Computed values

bare (110) face of InP, surface In atom (bonded to 3 P, and to O of the adsorbate; 2.5 Å below the adsorbate-free surface's top heavy atom) beside intact adsorbed O2, at a coverage of 0.68/nm² by HSE06 ΔSCF on r²SCAN+rVV10 geometries (remark: its lab check passed, but had no case like this; a bond of the surface opens) → core-level In 3d5/2 binding-energy shift (relative to the substrate's own line) 0.18 eV
clean (111) facet of bixbyite-structured In₂O₃, surface In atom (bonded to 5 O, and to O of the adsorbate; 0.9 Å below the adsorbate-free surface's top heavy atom) beside intact adsorbed acetic acid, at a coverage of 0.56/nm² by r²SCAN ΔSCF on r²SCAN+rVV10 geometries (remark: at best metastable, as a reacted form is lower) → core-level In 3d5/2 binding-energy shift (relative to the substrate's own line) -0.26 eV, initial-state part of the In 3d5/2 shift (relative to the substrate's own line) -0.42 eV, final-state (screening) part of the In 3d5/2 shift (relative to the substrate's own line) 0.16 eV
hydroxylated α-Al₂O₃(0001) termination with 15.3 μ-OH/nm², In atom (in CH3In; bonded to C, and to 3 O of the surface) of the adsorbed product of the step O-H* + O-InMe2* → (O)2InMe* + CH4 (earlier: InMe3 binds at O-H and loses Me as CH4), at a coverage of 0.73/nm² by r²SCAN ΔSCF on r²SCAN+rVV10 geometries (remark: not checked against measurements; the product may have lower forms) → core-level In 3d5/2 binding-energy shift (relative to In bonded to 3 C in gaseous InMe3) -1.92 eV, initial-state part of the In 3d5/2 shift (relative to In bonded to 3 C in gaseous InMe3) -1.09 eV, final-state (screening) part of the In 3d5/2 shift (relative to In bonded to 3 C in gaseous InMe3) -0.83 eV
AlN (101̄0) face with all top aluminum sites singly occupied by OH and all top nitrogen sites singly occupied by hydrogen, In atom (bonded to 3 C, and to O of the surface) of intact adsorbed InMe3, at a coverage of 1.08/nm² by HSE06 ΔSCF on r²SCAN+rVV10 geometries (remark: not checked against measurements; the surface is metastable, as it has a lower form) → core-level In 3d5/2 binding-energy shift (relative to In bonded to 3 C in gaseous InMe3) -1.91 eV
α-quartz SiO₂(101̄0) (vicinal silanol density 7.6 nm⁻²), In atom (bonded to 3 C, and to O of the surface) of intact adsorbed InMe3, at a coverage of 0.76/nm² by PBEsol ΔSCF on r²SCAN+rVV10 geometries (remark: not checked against measurements) → core-level In 3d5/2 binding-energy shift (relative to In bonded to 3 C in gaseous InMe3) -0.98 eV
OH-terminated amorphous InGaZnO₄ (6.9 OH nm⁻²), In atom (in ClHInO; bonded to O and Cl, and to 3 O of the surface) of the adsorbed product of the step O-InCl2* + H2O → O-InCl(OH)* + HCl (earlier: InCl3 monomer binds at O-H and loses Cl as HCl), at a coverage of 0.86/nm² by PBEsol ΔSCF on r²SCAN+rVV10 geometries (remark: not checked against measurements; one small patch, and a learned potential made the glass; the surface is metastable, as it has a lower form; the product may have lower forms) → core-level In 3d5/2 binding-energy shift (relative to In bonded to 3 Cl in gaseous InCl3) -3.42 eV